Calculated properties

CaOs₂O₆ in Pnma, #62 was studied in DFT-r2SCAN, where its site magnetic moment (max.) equals 1.01 μB and its magnetization equals 0.00 T.
ordered NiSe₀.₅S₀.₅ in Pmma, #51 was studied in r2SCAN+rVV10, where its site magnetic moment (max.) equals 1.22 μB and its magnetization equals 0.00 T.
Within r2SCAN+U, LiAlMo₄O₈ in Pmc2₁, #26 is found to have a site magnetic moment (max.) of 1.74 μB, a magnetization of 0.00 T and an energy of the lowest non-ferromagnetic order relative to the ferromagnetic state of -84 meV per magnetic atom.
Within DFT-r2SCAN, SrV₃NSe₄ in Cmc2₁, #36 (remark: the magnetic order is undecided) is found to have a site magnetic moment (max.) of 1.62 μB, a magnetization of 0.04 T, a Fermi-level spin polarization magnitude of 35 % and an energy of the lowest non-ferromagnetic order relative to the ferromagnetic state of -90 meV per magnetic atom.
Within DFT-r2SCAN, Mn₄Ga₃Ge in P4/mmm, #123 is found to have a site magnetic moment (max.) of 3.43 μB, a magnetization of 0.00 T, a Fermi-level spin polarization magnitude of 0.00 % and an energy of the lowest non-ferromagnetic order relative to the ferromagnetic state of -110 meV per magnetic atom.
V₆(PO₄)₄(OH)₃F in P1, #1 was studied in r2SCAN+U, where its site magnetic moment (max.) equals 2.21 μB, its magnetization equals 0.00 T and its energy of the lowest non-ferromagnetic order relative to the ferromagnetic state equals -23 meV per magnetic atom.
V₄Mo₂O₁₃ in P1, #1 was studied in r2SCAN+U (remark: the magnetic order is undecided), where its site magnetic moment (max.) equals 1.42 μB, its magnetization equals 0.30 T and its energy of the lowest non-ferromagnetic order relative to the ferromagnetic state equals 1 meV per magnetic atom.
Mg₃VO₄ in R3̄m, #166 was studied in DFT-r2SCAN, where its site magnetic moment (max.) equals 2.09 μB, its magnetization equals 0.00 T and its energy of the lowest non-ferromagnetic order relative to the ferromagnetic state equals -364 meV per magnetic atom.
Within DFT-r2SCAN, Sr2MoOS3 in P-1 (remark: the magnetic order is undecided) is found to have a site magnetic moment (max.) of 0.37 μB, a magnetization of 0.02 T, a Fermi-level spin polarization magnitude of 59 % and an energy of the lowest non-ferromagnetic order relative to the ferromagnetic state of 0.0 meV per magnetic atom.
BiFeO3 in Pc was studied in r2SCAN+U, where its site magnetic moment (max.) equals 3.84 μB, its magnetization equals 0.00 T and its energy of the lowest non-ferromagnetic order relative to the ferromagnetic state equals -20.4 meV per magnetic atom. In the lab, BiFeO3 (R3c) shows a saturation magnetisation of 0.01488 T (film, 298 K, weak ferromagnetism, maximum field 2387 kA/m). In the lab, BiFeO3 (perovskite, R3c) shows an ordered moment of 3.7 μB (for Fe, neutron diffraction).
Nb₂MoO₇ in C2/c, #15 was studied in HSE06+D3 (remark: the magnetic order is undecided), where its site magnetic moment (max.) equals 1.11 μB, its magnetization equals 0.20 T and its energy of the lowest non-ferromagnetic order relative to the ferromagnetic state equals 0.0 meV per magnetic atom.
Within DFT-r2SCAN, FeGaB in Cmmm, #65 is found to have a site magnetic moment (max.) of 1.75 μB, a magnetization of 0.00 T, a Fermi-level spin polarization magnitude of 0.00 % and an energy of the lowest non-ferromagnetic order relative to the ferromagnetic state of -25 meV per magnetic atom.
Fe₆InRh₅O₁₈ in P3, #143 was studied in r2SCAN+U (remark: the magnetic order is undecided), where its site magnetic moment (max.) equals 3.92 μB, its magnetization equals 0.37 T and its energy of the lowest non-ferromagnetic order relative to the ferromagnetic state equals -106 meV per magnetic atom.
Within r2SCAN+U, LiCuFeAlO₄ in P3m1, #156 (remark: the magnetic order is undecided) is found to have a site magnetic moment (max.) of 3.96 μB, a magnetization of 0.76 T and an energy of the lowest non-ferromagnetic order relative to the ferromagnetic state of 0.0 meV per magnetic atom.
Within DFT-r2SCAN, TiRuO₄ in P2₁/c, #14 is found to have a site magnetic moment (max.) of 0.91 μB, a magnetization of 0.00 T and a Fermi-level spin polarization magnitude of 0.00 %.
Within r2SCAN+rVV10, Co₂FeRuS₅ in I4̄, #82 is found to have a site magnetic moment (max.) of 2.52 μB, a magnetization of 0.02 T and an energy of the lowest non-ferromagnetic order relative to the ferromagnetic state of -81 meV per magnetic atom.
LaMnF₆ in P2₁/c, #14 was studied in r2SCAN+U, where its site magnetic moment (max.) equals 3.25 μB, its magnetization equals 0.00 T and its energy of the lowest non-ferromagnetic order relative to the ferromagnetic state equals -15 meV per magnetic atom.
PrEuTiO₄ in Cc, #9 was studied in r2SCAN+U (remark: 4f moments left out), where its site magnetic moment (max.) equals 6.62 μB, its magnetization equals 0.96 T and its energy of the lowest non-ferromagnetic order relative to the ferromagnetic state equals 2 meV per magnetic atom.
Within r2SCAN+U, NiFeHfO₅ in P1̄, #2 (remark: the magnetic order is undecided) is found to have a site magnetic moment (max.) of 3.70 μB, a magnetization of 0.50 T and an energy of the lowest non-ferromagnetic order relative to the ferromagnetic state of -28 meV per magnetic atom.
NaSr₁₁Ti₈V₄N₂₄ in Cm, #8 was studied in DFT-r2SCAN, where its site magnetic moment (max.) equals 0.61 μB, its magnetization equals 0.00 T, its Fermi-level spin polarization magnitude equals 0.00 % and its energy of the lowest non-ferromagnetic order relative to the ferromagnetic state equals -46 meV per magnetic atom.
Li₂Ru₂Ge₂B in Cmcm, #63 was studied in DFT-r2SCAN, where its site magnetic moment (max.) equals 0.45 μB, its magnetization equals 0.00 T, its Fermi-level spin polarization magnitude equals 0.00 % and its energy of the lowest non-ferromagnetic order relative to the ferromagnetic state equals -13 meV per magnetic atom.
Within r2SCAN+rVV10, Ni₂Pd in P3̄m1, #164 is found to have a site magnetic moment (max.) of 0.91 μB, a magnetization of 0.61 T, a Fermi-level spin polarization magnitude of 77 % and an energy of the lowest non-ferromagnetic order relative to the ferromagnetic state of 18.4 meV per magnetic atom.
MgMn₅Cr(PO₄)₆ in P1, #1 was studied in r2SCAN+U, where its site magnetic moment (max.) equals 4.24 μB, its magnetization equals 0.03 T and its energy of the lowest non-ferromagnetic order relative to the ferromagnetic state equals -5 meV per magnetic atom.
Within r2SCAN+U, Sr₉LaNi₅O₂₀ in I4, #79 is found to have a site magnetic moment (max.) of 0.90 μB, a magnetization of 0.03 T, a Fermi-level spin polarization magnitude of 100 % and an energy of the lowest non-ferromagnetic order relative to the ferromagnetic state of 5 meV per magnetic atom.
Within DFT-r2SCAN, Ba₂MoN₂ in P6̄, #174 is found to have a site magnetic moment (max.) of 0.38 μB, a magnetization of 0.00 T and an energy of the lowest non-ferromagnetic order relative to the ferromagnetic state of -8 meV per magnetic atom.
1T-vanadium diselenide was studied in r2SCAN+rVV10 (remark: the magnetic order is undecided), where its site magnetic moment (max.) equals 1.23 μB, its magnetization equals 0.20 T, its Fermi-level spin polarization magnitude equals 83 % and its energy of the lowest non-ferromagnetic order relative to the ferromagnetic state equals 3.2 meV per magnetic atom.
Within DFT-r2SCAN, Cr₃GaC in Pm3̄m, #221 is found to have a site magnetic moment (max.) of 2.11 μB, a magnetization of 1.39 T, a Fermi-level spin polarization magnitude of 1 % and an energy of the lowest non-ferromagnetic order relative to the ferromagnetic state of 17 meV per magnetic atom.
Mn₃Fe₉O₁₆ in P2, #3 was studied in DFT-HSE06, where its site magnetic moment (max.) equals 4.14 μB, its magnetization equals 0.73 T and its energy of the lowest non-ferromagnetic order relative to the ferromagnetic state equals -241 meV per magnetic atom.
Within r2SCAN+rVV10, GaCrGeS₅ in Cmc2₁, #36 is found to have a site magnetic moment (max.) of 2.78 μB, a magnetization of 0.00 T and an energy of the lowest non-ferromagnetic order relative to the ferromagnetic state of -1 meV per magnetic atom.
Within r2SCAN+U, NiGeWO6 in P1 (remark: the magnetic order is undecided) is found to have a site magnetic moment (max.) of 1.69 μB, a magnetization of 0.22 T and an energy of the lowest non-ferromagnetic order relative to the ferromagnetic state of 0.0 meV per magnetic atom.
Mn2O2(BO3) in Cmcm was studied in DFT-HSE06 (remark: the magnetic order is undecided), where its site magnetic moment (max.) equals 3.08 μB, its magnetization equals 1.05 T and its energy of the lowest non-ferromagnetic order relative to the ferromagnetic state equals 10 meV per magnetic atom.
Within DFT-r2SCAN, TaW₂N₅ in Cmcm, #63 is found to have a site magnetic moment (max.) of 0.46 μB, a magnetization of 0.00 T, a Fermi-level spin polarization magnitude of 0.00 % and an energy of the lowest non-ferromagnetic order relative to the ferromagnetic state of -13 meV per magnetic atom.